Computed values

AgZr₂Se₄ (Fd-3m) | r2SCAN+rVV10 | Ag 4d projected DOS at the Fermi level (states/eV per Ag atom): 0.024 | Zr 4d projected DOS at the Fermi level (states/eV per Zr atom): 1.59 | Se 4p projected DOS at the Fermi level (states/eV per Se atom): 0.11
PaCo₃P (I4mm) | DFT-r2SCAN | Pa 6d projected DOS at the Fermi level (states/eV per Pa atom): 0.32 | Pa 5f projected DOS at the Fermi level (states/eV per Pa atom): 0.60 | Co 3d projected DOS at the Fermi level (states/eV per Co atom): 0.46 | P 3p projected DOS at the Fermi level (states/eV per P atom): 0.11
Y5Co2In2 (P-1) | DFT-r2SCAN | Y 4d projected DOS at the Fermi level (states/eV per Y atom): 0.49 | Co 3d projected DOS at the Fermi level (states/eV per Co atom): 0.45 | In 5s projected DOS at the Fermi level (states/eV per In atom): 0.021 | In 5p projected DOS at the Fermi level (states/eV per In atom): 0.33
AgBi2TeO8 (C2/m) | DFT-r2SCAN | Ag 4d projected DOS at the Fermi level (states/eV per Ag atom): 0.35 | Bi 6s projected DOS at the Fermi level (states/eV per Bi atom): 0.30 | Bi 6p projected DOS at the Fermi level (states/eV per Bi atom): 0.036 | Te 5s projected DOS at the Fermi level (states/eV per Te atom): 0.023 | Te 5p projected DOS at the Fermi level (states/eV per Te atom): 0.036 | O 2p projected DOS at the Fermi level (states/eV per O atom): 0.26
Nb₅Ir (Cmmm) | DFT-r2SCAN | Nb 4d projected DOS at the Fermi level (states/eV per Nb atom): 0.63 | Ir 5d projected DOS at the Fermi level (states/eV per Ir atom): 0.47
Zr₂CoRh (P2₁/m) | DFT-r2SCAN | Zr 4d projected DOS at the Fermi level (states/eV per Zr atom): 0.52 | Co 3d projected DOS at the Fermi level (states/eV per Co atom): 0.41 | Rh 4d projected DOS at the Fermi level (states/eV per Rh atom): 0.17
Cs₃NaPu₂I₉ (C2/m) | r2SCAN+U | Pu 6d projected DOS at the Fermi level (states/eV per Pu atom): 0.028 | Pu 5f projected DOS at the Fermi level (states/eV per Pu atom): 3.94 | I 5p projected DOS at the Fermi level (states/eV per I atom): 0.039
SrRh4Zn8 (I4/mmm) | DFT-r2SCAN | Sr 4d projected DOS at the Fermi level (states/eV per Sr atom): 0.44 | Rh 4d projected DOS at the Fermi level (states/eV per Rh atom): 0.44 | Zn 3d projected DOS at the Fermi level (states/eV per Zn atom): 0.011
CuIr2O6 (P321) | r2SCAN+U | Cu 3d projected DOS at the Fermi level (states/eV per Cu atom): 0.22 | Ir 5d projected DOS at the Fermi level (states/eV per Ir atom): 1.20 | O 2p projected DOS at the Fermi level (states/eV per O atom): 0.41
MgMnRh₂ (P4/mmm) | DFT-r2SCAN | Mn 3d projected DOS at the Fermi level (states/eV per Mn atom): 0.36 | Rh 4d projected DOS at the Fermi level (states/eV per Rh atom): 0.70
NbPd2Se3 (P21/m) | r2SCAN+rVV10 | Pd 4d projected DOS at the Fermi level (states/eV per Pd atom): 0.59 | Nb 4d projected DOS at the Fermi level (states/eV per Nb atom): 0.42 | Se 4p projected DOS at the Fermi level (states/eV per Se atom): 0.53
Ba₂ZrO₃ (Immm) | DFT-r2SCAN | Ba 5d projected DOS at the Fermi level (states/eV per Ba atom): 0.20 | Zr 4d projected DOS at the Fermi level (states/eV per Zr atom): 0.24 | O 2p projected DOS at the Fermi level (states/eV per O atom): 0.008
Ba₂Ir₃CuSb₄ (P-4m2) | DFT-r2SCAN | Ba 5d projected DOS at the Fermi level (states/eV per Ba atom): 0.40 | Ir 5d projected DOS at the Fermi level (states/eV per Ir atom): 0.62 | Cu 3d projected DOS at the Fermi level (states/eV per Cu atom): 0.15 | Sb 5s projected DOS at the Fermi level (states/eV per Sb atom): 0.039 | Sb 5p projected DOS at the Fermi level (states/eV per Sb atom): 0.41
Hf₂TiPt (P4/mmm) | DFT-r2SCAN | Hf 5d projected DOS at the Fermi level (states/eV per Hf atom): 0.59 | Ti 3d projected DOS at the Fermi level (states/eV per Ti atom): 0.43 | Pt 5d projected DOS at the Fermi level (states/eV per Pt atom): 0.20
FeNiAs₆ (C2/m) | DFT-r2SCAN | Fe 3d projected DOS at the Fermi level (states/eV per Fe atom): 0.018 | Ni 3d projected DOS at the Fermi level (states/eV per Ni atom): 0.026 | As 4s projected DOS at the Fermi level (states/eV per As atom): 0.002 | As 4p projected DOS at the Fermi level (states/eV per As atom): 0.006
Y6Ge2As3Te (C2/m) | r2SCAN+rVV10 | Y 4d projected DOS at the Fermi level (states/eV per Y atom): 0.26 | Ge 4s projected DOS at the Fermi level (states/eV per Ge atom): 0.003 | Ge 4p projected DOS at the Fermi level (states/eV per Ge atom): 0.75 | As 4s projected DOS at the Fermi level (states/eV per As atom): 0.002 | As 4p projected DOS at the Fermi level (states/eV per As atom): 0.13 | Te 5s projected DOS at the Fermi level (states/eV per Te atom): 0.001
Y6Pd2Ga (Immm) | DFT-r2SCAN | Y 4d projected DOS at the Fermi level (states/eV per Y atom): 0.78 | Pd 4d projected DOS at the Fermi level (states/eV per Pd atom): 0.10 | Ga 4s projected DOS at the Fermi level (states/eV per Ga atom): 0.029 | Ga 4p projected DOS at the Fermi level (states/eV per Ga atom): 0.26
Mn₃Te₈ (R-3) | r2SCAN+rVV10 | Mn 3d projected DOS at the Fermi level (states/eV per Mn atom): 0.20 | Te 5s projected DOS at the Fermi level (states/eV per Te atom): 0.006 | Te 5p projected DOS at the Fermi level (states/eV per Te atom): 0.42
Ba₅InGa₂ (I4/mcm) | DFT-r2SCAN | Ba 5d projected DOS at the Fermi level (states/eV per Ba atom): 0.80 | In 5s projected DOS at the Fermi level (states/eV per In atom): 0.016 | In 5p projected DOS at the Fermi level (states/eV per In atom): 1.72 | Ga 4s projected DOS at the Fermi level (states/eV per Ga atom): 0.012 | Ga 4p projected DOS at the Fermi level (states/eV per Ga atom): 0.83
Co₅Ge₇ (I4mm) | DFT-r2SCAN | Co 3d projected DOS at the Fermi level (states/eV per Co atom): 0.48 | Ge 4s projected DOS at the Fermi level (states/eV per Ge atom): 0.032 | Ge 4p projected DOS at the Fermi level (states/eV per Ge atom): 0.11
ordered CaMg₀.₅Zn₀.₅ (Cmcm) | DFT-r2SCAN | Ca 3d projected DOS at the Fermi level (states/eV per Ca atom): 0.74 | Zn 3d projected DOS at the Fermi level (states/eV per Zn atom): 0.005
HfTaRu₂ (P4/mmm) | DFT-r2SCAN | Hf 5d projected DOS at the Fermi level (states/eV per Hf atom): 0.31 | Ta 5d projected DOS at the Fermi level (states/eV per Ta atom): 0.82 | Ru 4d projected DOS at the Fermi level (states/eV per Ru atom): 0.67
Li₂CdGe (Fm-3m) | DFT-r2SCAN | Cd 4d projected DOS at the Fermi level (states/eV per Cd atom): 0.015 | Ge 4s projected DOS at the Fermi level (states/eV per Ge atom): 0.029 | Ge 4p projected DOS at the Fermi level (states/eV per Ge atom): 0.92
La₃CrIn₃Ge₂ (P-62m) | DFT-r2SCAN | Ge 4p projected DOS at the Fermi level (states/eV per Ge atom): 0.099